Within r²SCAN, orthorhombic V₃Sn (Cmcm) (spin-unpolarized) is found to have a density of 7.36 g cm⁻³, an atomization energy per atom of 4.39 eV/atom and a total density of states (TDOS) at E_F of 0.81 per eV per atom.

α-V₃S (110) on a tetragonal Hf₂Si (001) substrate was studied in r²SCAN+rVV10, where its separation work equals 3.46 J m-2, its minimum atom–atom distance between film and substrate equals 2.54 Å and its ΔΦ (V₃S relative to Hf₂Si) equals -0.609 eV.

Within r²SCAN+rVV10 with HSE06 band edges, P42/mnm MgF2(100) on Fm-3m KH(100) is found to have a ΔE_v (MgF₂ relative to KH) of -6.02 eV and a ΔE_c (MgF₂ relative to KH) of -0.895 eV.

tetragonal CuInSe₂ (110) on top of monoclinic As₂Te₃ (201) was studied in r²SCAN+rVV10 with HSE06 band edges, where its ΔE_v (CuInSe₂ relative to As₂Te₃) equals 0.0676 eV and its ΔE_c (CuInSe₂ relative to As₂Te₃) equals 0.144 eV.

Within r²SCAN+rVV10 with HSE06 band edges, a fcc Cu (100)/orthorhombic SrHfO₃ (010) stack (remark: this method failed a lab check: a barrier's change between two metals on one substrate) is found to have an electron barrier height of 2.13 eV and a hole barrier height of 3.61 eV.

magnesium in aluminum at 750 K was studied in r²SCAN, where its grain boundary segregation free energy equals -0.314 eV, its segregation energy at the most favourable site equals -0.421 eV and its solute misfit volume equals 5.55 Å³.

P63/mmc Hf2S(0001) on R-3 CaPdF6(01-12) was studied in r²SCAN+rVV10 (remark: this method failed a lab check: work of separation), where its separation work equals 8.09 J m-2.

rhombohedral RbLaS₂ (101̄4) on a cubic TiCoSb (110) substrate was studied in r²SCAN+rVV10, where its separation work equals 0.971 J m-2, its minimum atom–atom distance between film and substrate equals 2.15 Å and its interface dipole equals -1.96 eV.